formula & method & remark & barrier for exchange with a surface atom [eV] \\
\hline
Hf monomer on Fe(100) & RPBE & the same calculation in r2SCAN+rVV10 missed its lab check on barriers & 0.715 \\
lone ruthenium adatom on a pseudomorphic Zn monolayer film on Cu(111) & RPBE & not checked against measurements; the adatom is only metastable, as it can enter the surface; the adatom is metastable, as it's lower once it enters or rearranges the surface; functionals disagree on its spin; the added element's arrangement is assumed & 0.896 \\
isolated Ta adatom on Au(111) under 3% biaxial compressive strain & DFT (PBEsol) & not checked against measurements; the adatom is metastable, as it's lower once it enters or rearranges the surface; functionals disagree on its spin & 0.260 \\